crystal	space group	system	method	remark	maximum host-atom displacement [Å]
CaAg2Cu9	C2/m	neutral O interstitial, 36-atom cell	r²SCAN	-	0.273
La2PtPdP2	P-6m2	neutral Ar interstitial, 24-atom cell	r²SCAN	-	1.047
TiScP	P4/nmm	neutral N(i), 48-site supercell	r²SCAN	-	0.219
Ag3SrSe3	R-3	neutral Sr(i), 28-site supercell	r²SCAN	-	0.107
KIBr6	P-1	neutral O(i), 24-site supercell	r²SCAN	-	0.457
Pu2O2S	P-3m1	neutral H(i), 30-site supercell	PBEsol	-	0.100
ordered In0.5Al0.5I2	P21/m	neutral In(i), 24-site supercell	r2SCAN+rVV10	-	0.830
Al2CuNb	P4/mmm	neutral N(i), 32-site supercell	r²SCAN	-	0.115
TiRh2Al	I4/mmm	neutral Ti-on-Al antisite, 32-atom cell	r²SCAN	-	0.049
PdTi8Si2Sb4	C2	neutral Ar(i), 30-site supercell	r²SCAN	-	2.219
Ca2SbAt	R-3m	neutral He(i), 28-site supercell	r²SCAN	-	0.266
Ga5InPAs5	Pm	neutral F(i), 24-site supercell	r²SCAN	-	0.279
Zr2MgN	R3m	neutral O(i), 28-site supercell	r²SCAN	-	0.054
Ga2CoTi6	P-62m	neutral V(Ti) (14-fold site), 27-site supercell	r²SCAN	-	0.189
ordered ZnS0.125Se0.125Te0.75	Pmm2	neutral Te(i), 32-site supercell	r²SCAN	-	1.350
MnSb2O6	P-31m	neutral Mn interstitial, 27-atom cell	r²SCAN	-	1.598
GaPdRh	I4mm	neutral Pd(Ga), 27-site supercell	r²SCAN	-	0.119
Ti3GeN	Cmcm	neutral C(i), 30-site supercell	r²SCAN	-	0.427
SnIn2MgO6	R3	neutral Xe(i), 40-site supercell	r²SCAN	-	0.922
Al2LaBaGe2	P-3m1	neutral V(Al), 54-site supercell	r²SCAN	doubtful: the cells may differ in a second way, such as a distortion that only some of them made, so their differences needn't come from the stated change	0.157
AgLa2Si3	P-6m2	neutral O(i), 24-site supercell	r²SCAN	-	0.192
MnCsO6At	P312	neutral O(i), 27-site supercell	r²SCAN	-	0.062
AlInScN3	P3m1	neutral N(i), 48-site supercell	r²SCAN	-	0.740
Rb2PdSSe	Cmc21	neutral H interstitial, 30-atom cell	r²SCAN	-	0.192
SrPbTi2O6	C2/m	neutral O vacancy (site 6 of 6), 40-atom cell	r²SCAN	-	0.435
Y8CP3Se3	R-3m	neutral He(i), 30-site supercell	r²SCAN	-	0.134
ordered In0.25Ga0.5Al0.25As	I-42m	neutral Li(i), 32-site supercell	r²SCAN	-	0.115
PtTaTe5	P21/m	neutral Ta(i), 28-site supercell	r2SCAN+D3(BJ)	-	1.938
GeBiSbTe4	P2	neutral Sb(i), 28-site supercell	r²SCAN	-	0.338
IrPtBaGe2	I-4m2	neutral Ir(i), 25-site supercell	PBEsol	-	0.554
InCu6Ag	P-6m2	neutral H(i), 24-site supercell	r²SCAN	-	0.049
Al11RuY	P-1	neutral N(i), 26-site supercell	r²SCAN	-	0.054